Q: What does PBEsol give for a (100)-oriented surface of orthorhombic HfTi<sub>2</sub>C [No. 65] (6.9 Å film)?
A: The surface energy per unit area is 2.0 J m-2.

Q: What does BEEF-vdW give for a (110)-oriented surface of monoclinic In<sub>4</sub>HgTe<sub>3</sub> [No. 13] (11.1 Å film) (remark: doubtful: it includes the strain energy of another functional's geometry)?
A: The surface energy per unit area is 0.3 J m-2.

Q: What does SevenNet-l3i5 (machine-learned potential) give for a (110)-oriented surface of tetragonal Sc<sub>3</sub>Zn<sub>2</sub>Ga [No. 123] (7.0 Å film)?
A: The surface energy per unit area is 0.9 J m-2.

Task: estimate the N12-SX result for a (100)-oriented surface of tetragonal Na<sub>2</sub>AgCl<sub>3</sub> [No. 139] (7.8 Å film) (remark: doubtful: it includes the strain energy of another functional's geometry).
Answer: surface energy per unit area 0.3 J m-2

Task: estimate the r2SCAN result for a (101)-oriented surface of tetragonal NaTlO<sub>2</sub> [No. 141] (4.3 Å film).
Answer: surface energy per unit area 0.5 J m-2

Q: What does r2SCAN give for the (110) surface of Ca2Ti3O8 [C2/m] (15.7 Å film)?
A: The surface energy per unit area is 1.0 J m-2.

Q: What does HSE06 give for a (11-20)-oriented surface of trigonal Ti<sub>3</sub>TaIn<sub>2</sub>C<sub>2</sub> [No. 156] (6.2 Å film) (remark: doubtful: it includes the strain energy of another functional's geometry)?
A: The surface energy per unit area is 2.4 J m-2.

Q: What does AM05 give for a (100)-oriented surface of orthorhombic La<sub>3</sub>SnSb<sub>2</sub> [No. 71] (9.0 Å film)?
A: The surface energy per unit area is 1.0 J m-2.

Task: estimate the TM result for the (010) surface of Ta2VO6 [C2/m] (5.6 Å film) (remark: doubtful: it includes the strain energy of another functional's geometry).
Answer: surface energy per unit area 1.3 J m-2

Q: What does SevenNet-0 (machine-learned potential) give for the (10-10) surface of K5LiSb2 [R-3m] (8.6 Å film)?
A: The surface energy per unit area is 0.2 J m-2.

Q: What does PET-OMat-S (machine-learned potential) give for the (100) surface of Fe5Sn [C2/m] (14.3 Å film)?
A: The surface energy per unit area is 2.0 J m-2.

Task: estimate the HSE06 result for a (110)-oriented surface of tetragonal Ta<sub>3</sub>Mo<sub>3</sub>C<sub>4</sub> [No. 99] (6.6 Å film) (remark: doubtful: it includes the strain energy of another functional's geometry).
Answer: surface energy per unit area 1.9 J m-2

Q: What does r2SCAN give for a (110)-oriented surface of tetragonal Cd<sub>2</sub>SSe [No. 141] (5.9 Å film)?
A: The surface energy per unit area is 0.8 J m-2.

Task: estimate the HISS result for the (010) surface of GdSi [Pnma] (7.7 Å film) (remark: doubtful: it includes the strain energy of another functional's geometry).
Answer: surface energy per unit area 1.1 J m-2

Q: What does PET-OMat-S (machine-learned potential) give for the (100) surface of Mg2AuGaSe4 [I-42m] (8.9 Å film)?
A: The surface energy per unit area is 0.5 J m-2.

Q: What does r2SCAN+rVV10 give for the (110) surface of CaLa4Zn5 [P4/mmm] (10.4 Å film)?
A: The surface energy per unit area is 0.9 J m-2.